Simulation summary

r²SCAN gives Si-site Ge in platinum silicide PtSi (Pnma, no. 62) (remark: not checked against measurements; the crystal distorts easily, so it may depend on the cell) a relative formation energy of Ge (most stable site = 0) under extreme Pt-rich conditions, at which a native defect forms at no energy cost of 0.00 eV, a relative formation energy of Ge (most stable site = 0) under extreme Si-rich conditions, at which a native defect forms at no energy cost of 0.00 eV and a defect formation energy relative to the lowest-energy Ge site, with chemical potentials halfway between their extremes of 0.00 eV.

GGA-PBEsol gives Ge on Si's site in Ni2Si (Pnma) (remark: not checked against measurements) a relative formation energy of Ge (most stable site = 0) under extreme Ni-rich conditions, at which a native defect forms at no energy cost of 0.00 eV, a relative formation energy of Ge (most stable site = 0) under extreme Si-rich conditions, at which a native defect forms at no energy cost of 0.00 eV and a defect formation energy relative to the lowest-energy Ge site, with chemical potentials halfway between their extremes of 0.00 eV.

r²SCAN predicts that Ge on Si's site in RhSi (Pnma) (remark: not checked against measurements) has a relative formation energy of Ge (most stable site = 0) under extreme Rh-rich conditions, at which a native defect forms at no energy cost of 0.00 eV, a relative formation energy of Ge (most stable site = 0) under extreme Si-rich conditions, at which a native defect forms at no energy cost of 0.21 eV and a defect formation energy relative to the lowest-energy Ge site, with chemical potentials halfway between their extremes of 0.00 eV.

RPBE predicts that Ge on Si's site in VSi2 (P6222) (remark: not checked against measurements) has a relative formation energy of Ge (most stable site = 0) under extreme V-rich conditions, at which a native defect forms at no energy cost of 0.00 eV, a relative formation energy of Ge (most stable site = 0) under extreme Si-rich conditions, at which a native defect forms at no energy cost of 0.00 eV and a defect formation energy relative to the lowest-energy Ge site, with chemical potentials halfway between their extremes of 0.00 eV.

RPBE predicts that Mo-site Ge in molybdenum silicide MoSi2 (I4/mmm, no. 139) (remark: not checked against measurements; may not be converged with the cell's size) has a relative formation energy of Ge (most stable site = 0) under extreme Mo-rich conditions, at which a native defect forms at no energy cost of 8.15 eV, a relative formation energy of Ge (most stable site = 0) under extreme Si-rich conditions, at which a native defect forms at no energy cost of 0.12 eV and a defect formation energy relative to the lowest-energy Ge site, with chemical potentials halfway between their extremes of 4.14 eV.

r²SCAN gives Si-site Ge in titanium silicide TiSi2 (Fddd, no. 70) (a shortest, b intermediate, c longest) (remark: not checked against measurements) a relative formation energy of Ge (most stable site = 0) under extreme Ti-rich conditions, at which a native defect forms at no energy cost of 0.00 eV, a relative formation energy of Ge (most stable site = 0) under extreme Si-rich conditions, at which a native defect forms at no energy cost of 0.02 eV and a defect formation energy relative to the lowest-energy Ge site, with chemical potentials halfway between their extremes of 0.00 eV.